Simulation summary

According to r2SCAN+U+rVV10, NH4FeBr3 (P1) has a mean net atomic charge of N from Bader analysis of -1.14 e, a mean net atomic charge of H from Bader analysis of 0.49 e, a mean net atomic charge of Fe from Bader analysis of 1.23 e and a mean net atomic charge of Br from Bader analysis of -0.68 e. At the r2SCAN level, Hf6RhIr5 (#12) shows a mean net atomic charge of Hf from Bader analysis of 1.77 e, a mean net atomic charge of Rh from Bader analysis of -1.11 e and a mean net atomic charge of Ir from Bader analysis of -1.90 e.